DFT results

DD-r²SCAN predicts that the (V$_{O}$–Nb$_{Hf}$) defect complex in m-hafnium(IV) oxide (most stable geometry for each charge state) (remark: the supercell may bias an open shell's anisotropy; not checked against measurements) has a P$_{min}$ (q = 0), lowest principal value of the elastic dipole tensor P$_{ij}$ (P > 0 for expansion) of -5.4 eV, an intermediate eigenvalue of the elastic dipole tensor in charge state 0 (positive for lattice expansion) of -3.1 eV and a largest principal value of the elastic dipole tensor in charge state 0 (positive for lattice expansion) of -2.0 eV. DD-r²SCAN gives the (N$_{i}$–As$_{Si}$) defect complex in 4H-carborundum (P6$_{3}$mc, #186) (most stable geometry for each charge state) (remark: not checked against measurements) a P$_{min}$ (q = 0), lowest principal value of the elastic dipole tensor P$_{ij}$ (P > 0 for expansion) of 5.0 eV, an intermediate eigenvalue of the elastic dipole tensor in charge state 0 (positive for lattice expansion) of 12.9 eV and a largest principal value of the elastic dipole tensor in charge state 0 (positive for lattice expansion) of 34.6 eV. HSE gives B on Al's site next to S on N's site in wurtzite AlN (P63mc) (in its lowest form at each charge) (remark: not checked against measurements) a lowest diagonal component of the elastic dipole tensor in its principal axes, for charge state +1 and a Fermi level at the valence band edge (positive if it swells the crystal) of -3.4 eV, an intermediate principal value of the elastic dipole tensor (positive = expansive) for charge state +1, Fermi level at the VBM of 1.7 eV and a largest principal value of the elastic dipole tensor in charge state +1 with the Fermi level at the VBM (positive for lattice expansion) of 8.3 eV. r²SCAN gives the (Sn$_{Si}$–Se$_{Si}$) defect complex in Si (elemental silicon) (most stable geometry for each charge state) a P$_{min}$ (q = 0), lowest principal value of the elastic dipole tensor P$_{ij}$ (P > 0 for expansion) of 5.9 eV, an intermediate eigenvalue of the elastic dipole tensor in charge state 0 (positive for lattice expansion) of 10.7 eV and a largest principal value of the elastic dipole tensor in charge state 0 (positive for lattice expansion) of 10.7 eV.